| compound | symmetry | case | functional | remark | overall reaction energy, normalized per atom removed [eV] |
|---|---|---|---|---|---|
| β-ZrF$_{4}$(100) with one added ZrF$_{4}$ unit | - | reaction Zr* + 4 F* + 2 H2O(g) → ZrF2(OH)2(g) + 2 HF(g) at the added Zr atom (originally bonded to 6 F), 1.54 nm^2 surface supercell | rev-vdW-DF2//r2SCAN+rVV10 | r2SCAN+rVV10 missed its lab check on which materials etch | 2.39 |
| ($\bar{1}$11)-oriented HfF$_{4}$ surface | - | reaction Hf* + 4 F* + 3 Sn(acac)2(g) → Hf vacancy + HfF(acac)3(g) + 3 SnF(acac)(g) at a top Hf atom (originally bonded to 6 F), 1.78 nm^2 surface supercell | rev-vdW-DF2//r2SCAN+rVV10 | r2SCAN+rVV10 missed its lab check on which materials etch | 1.57 |
| bulk solid ZrO$_{2}$ | P21/c | etch reaction ZrO2(s) + 4 CH3OH(g) → Zr(OCH3)4(g) + 2 H2O(g) | rev-vdW-DF2//r2SCAN+rVV10 | only r2SCAN+rVV10 has a lab check's verdict | 1.43 |